We ran r²SCAN on strontium copper fluoride (Sr2CuF6) (space group Cmce) (calculated at 300 K) and found that its lattice contribution to the thermal conductivity parallel to a is 2.4 W/(m·K), its lattice thermal conductivity along the b axis is 2.6 W/(m·K) and its κ_lat (c axis) is 2.5 W/(m·K).
When VSiF6 (space group R-3) (calculated at 600 K) is calculated with r2SCAN+U, the lattice contribution to the thermal conductivity parallel to a is 3.6 W/(m·K), the lattice thermal conductivity along the b axis is 3.6 W/(m·K) and the κ_lat (c axis) is 4.6 W/(m·K).
When Zn3BeS4 (space group P-43m) (at 300 K) is calculated with r²SCAN, the lattice thermal conductivity is 18 W/(m·K), the isotopically pure lattice thermal conductivity is 19 W/(m·K), the lattice thermal conductivity κL for 100 nm grains is 7.2 W/(m·K), the lattice thermal diffusivity is 9.1 mm²/s, the volumetric heat capacity at constant volume is 1.97 MJ/(m³ K) and the anharmonic phonon linewidth as a percentage of phonon frequency (weighted by heat capacity) is 0.83.
We ran r²SCAN on beryllium gallium aluminum selenide (BeGaAlSe4) (space group I-4) (calculated at 300 K) and found that its lattice contribution to the thermal conductivity parallel to a is 13 W/(m·K), its lattice thermal conductivity along the b axis is 13 W/(m·K) and its κ_lat (c axis) is 13 W/(m·K).